Formula	Symmetry	Case	Theory	Result
Cs2BaCd2Se4	C2/m	-	DFT (PBEsol)	formation energy per atom -1.16 eV per atom
V6PdPt	Pm-3	-	revTPSS	volume 13.5 Å³ per atom
In3GaP3Sb	Amm2	-	r2SCAN meta-GGA	K_0 64 GPa
C₇H₃ClN₂O₂	P-1	at 4.5 GPa	DD-PBE0	calculated direct band gap 4.455 eV